InP (indium monophosphide), In(P) defect, charge 0, spin 1, about C3v symmetry, nucleus: In with 3 P at 2.53 to 2.56 Å and 1 In at 2.79 Å, 2.79 Å from the atom with the most spin, mean of 3 alike | PBEsol on HSE06 geometries (remark: the isotropic part lacks core polarization) | isotropic part of the ¹¹⁵In hyperfine interaction: 267 MHz | ¹¹⁵In dipolar hyperfine coupling T (A∥ = A_iso + 2T): 40.0 MHz